Calculated properties

We ran rev-vdW-DF2//r2SCAN+rVV10 on the reaction MgCl2(CH3CN)2* + 2 H* (on O) → Mg vacancy holding 2 H + MgCl2(CH3CN)2(g) at a top Mg atom (originally bonded to 5 O) on clean MgO(100) slab (1.41 nm² cell) (remark: not checked against measurements; a state may be metastable) and found that its desorption energy of the etch product is 2.15 eV.

We ran HSE06-D3(BJ)//r2SCAN+rVV10 on the reaction Ga(OCH3)* + 2 F* → Ga vacancy + GaF2(OCH3)(g) at a top Ga atom (originally bonded to 6 F) on GaF3(01-12) at its sixfold site (2.01 nm² cell) (remark: not checked against measurements; a state may be metastable) and found that its desorption energy of the etch product is 4.54 eV.

We ran HSE06-D3(BJ)//r2SCAN+rVV10 on the reaction Al(N2H4)* + 3 F* → AlF3(N2H4)(g) at the added Al atom (originally bonded to 5 F) on α-AlF3(01-12) with one added AlF3 unit (1.92 nm² cell) (remark: not checked against measurements; a state may be metastable) and found that its desorption energy of the etch product is 3.40 eV.

We ran r2SCAN+rVV10 on the reaction Co(NMe2)* + Cl* → CoCl(NMe2)(g) at the added Co atom (originally bonded to 4 Cl) on CoCl2(10-14) plus one CoCl2 unit (1.49 nm² cell) (remark: not checked against measurements) and found that its desorption energy of the etch product is 2.07 eV.

When the reaction Hf(hfac)* + 3 F* → Hf vacancy + HfF3(hfac)(g) at a top Hf atom (originally bonded to 6 F) on HfF4(-111) surface (1.78 nm² cell) is calculated with RPBE//r2SCAN+rVV10 (remark: not checked against measurements), the desorption energy of the etch product is 0.72 eV.

When the reaction GaCl3(en)* + 3 H* (on O) → Ga vacancy holding 3 H + GaCl3(en)(g) (en = ethylenediamine) at a top Ga atom (originally bonded to 3 O) on bare (010) face of beta-phase Ga2O3 (1.37 nm² cell) is calculated with RPBE//r2SCAN+rVV10 (remark: not checked against measurements; a state may be metastable; the surface is metastable, as it has a lower form), the desorption energy of the etch product is 1.48 eV.

We ran ωB97M-V//r2SCAN+rVV10 on the reaction Zr* + 4 F* → Zr vacancy + ZrF4(g) at a top Zr atom (originally bonded to 6 F; already out on the surface, 6.4 Å from its lattice site) on fluorinated (-111)-oriented slab of monoclinic ZrO2 with 18.0 × 10¹⁴ fluorine atoms per cm² (in a rebuilt form of the surface, 1.33 nm² cell) (remark: not checked against measurements; the surface has many rebuilt forms, and lower ones may exist; the surface is metastable, as it has a lower form) and found that its desorption energy of the etch product is 2.53 eV.